Within DFT (r2SCAN), Na4AgCl5 (#166) (remark: doubtful: it includes the strain energy of another functional's geometry) is found to have an E_f of -1.79 eV/atom.
SnPb3Se4 (#8) was studied in rev-vdW-DF2, where its average distance from Sn to its 3 nearest neighbors equals 2.984 angstrom and its average distance from Pb to its 3 nearest neighbors equals 3.067 angstrom.
Within DFT (r2SCAN), the (100) surface of BaAg2SiS2Te2 (#5) (10.7 Å thick) is found to have a surface energy σ of 0.23 J m⁻².
The (110) surface of MoCr4 (#87) (9.1 Å thick) was studied in DFT (r2SCAN), where its work function equals 3.88 eV.
Mn4RhAu3Sb4 (P-43m) was studied in SevenNet-l3i5 (machine-learned potential), where its E_f equals -0.09 eV/atom.
Antimony incorporated on the tungsten sublattice in WCrO4 (#65) (site fraction 1/4) was studied in DFT-PBEsol (remark: not the ground state), where its density of states N(E) averaged over approximately EF ± 0.4 eV equals 0.244 states/eV per atom, its near-EF spin polarization equals 9.56 %, its total spin moment ms of the cell equals 12.58 μ_B and its largest on-site spin moment equals 2.490 μ_B.
Within DFT (r2SCAN), a neutral vacant scandium site (12-fold site) in Sc8Te (#189) (27-atom simulation cell) is found to have a density of states N(E) averaged over approximately EF ± 0.4 eV of 1.113 states/eV per atom.
Within DFT-PBEsol, V6NiPt3 (#38) is found to have an E_f of -0.38 eV/atom.